DFT results

Crystal & Case & Method & Remark & Shortest C–Ru bond length between adsorbate and surface [Å] & Shortest O–Ru bond length between adsorbate and surface [Å] & r(C–H) within the adsorbate [Å] & r(C–O) within the adsorbate [Å] & r(O–H) within the adsorbate [Å] \\
\hline
CH2OH/Ru(10-15) precovered with p-cymene at a density of 0.6 nm⁻² & 1.69 nm² cell, cymene: p-cymene & rev-vdW-DF2 & the search may have missed a lower arrangement of the layer & 2.10 & 2.22 & 1.10 & 1.47 & 0.99 \\